Calculated properties

Calculations on Mo(CO)6 adsorbed on methylated a-SiO₂ representing SiOCH, with surface densities of 2.8 nm⁻² for Si-CH₃ and 1.4 nm⁻² for OH (A = 1.45 nm² per cell) with HSE06-D3(BJ)//r²SCAN+rVV10 (remark: not checked against measurements; one patch of a glass that a learned potential made; the slab may have a lower form) yield an adsorption energy of the intact molecule, negative when bound of -0.71 eV.
Calculations on H2O adsorbed on a full inhibitor layer of hexafluoroacetylacetone (enol) (bound by Hhfac → C5HO2F6* + ½ H2; 2.0 per nm²) on clean W(110) surface (A = 1.48 nm² per cell) with optB88-vdW//r²SCAN+rVV10 (remark: r2SCAN+rVV10 missed its lab check on layers' densities and losses) yield an adsorption energy of the intact molecule, negative when bound of -1.03 eV.